Calculated properties

Calculations on a nearest-neighbor Ti_Si–V_C pair in 4H-silicon carbide (C_h–Si_k site pair, total magnetization 1 μ_B (q = +1) and 0 μ_B (q = 0)) with HISS (remark: the spin is unsure; a lower electronic state was found; such values missed their lab check) yield a vertical emission energy if radiative (electron capture at charge +1) of 1.40 eV, a vertical photoionization energy (electron release from charge 0) of 2.51 eV, a vertical emission energy if radiative (hole capture at charge 0) of 1.17 eV and a vertical photoionization energy (hole release from charge +1) of 2.28 eV.

With HISS, we obtain for the point defect C_i in beta-silicon nitride (P63/m) (μ_tot(q = 0) = 2 μB, μ_tot(q = -1) = 1 μB) (remark: such values missed their lab check) a vertical emission energy if radiative (electron capture at charge 0) of 2.21 eV, a vertical photoionization energy (electron release from charge -1) of 5.32 eV, a vertical emission energy if radiative (hole capture at charge -1) of 1.30 eV and a vertical photoionization energy (hole release from charge 0) of 4.41 eV.

With DD-r²SCAN, we obtain for the point defect Se_O in α-alumina (μ_tot(q = +2) = 0 μB, μ_tot(q = +1) = 1 μB) (remark: one charge is never the lowest (negative U); a lower electronic state was found; such values missed their lab check) a vertical emission energy if radiative (electron capture at charge +2) of 3.95 eV, a vertical photoionization energy (electron release from charge +1) of 9.37 eV, a vertical emission energy if radiative (hole capture at charge +1) of 0.77 eV and a vertical photoionization energy (hole release from charge +2) of 6.20 eV.

Calculations on interstitial Hf in monoclinic HfO2 (P21/c) (net spin 1 μB at charge +1 and 0 μB at charge 0, in a metastable form at charge 0) with DD-r²SCAN (remark: such values missed their lab check) yield a vertical emission energy if radiative (electron capture at charge +1) of 0.43 eV and a vertical photoionization energy (electron release from charge 0) of 1.90 eV.